Task: estimate the rev-vdW-DF2//r2SCAN+rVV10 result for the etch step (*N)2(*NH)HfF + H2O(g) → (*N)2HfF(OH)···*NH2 (H2O adding across the Hf-N back bond (to *NH); Hf in place of the reacting Si atom; the site also has a dative bond to *NH) on NH2/NH-terminated β-Si3N4(0001) (6.0 NH2/nm², 6.0 NH/nm²) (computational cell spanning 1.50 nm² in the surface plane) (remark: not checked against measurements).
Answer: E_ads of the reactant (negative if bound) -0.66 eV and ΔE_rxn from isolated reactants to product -0.93 eV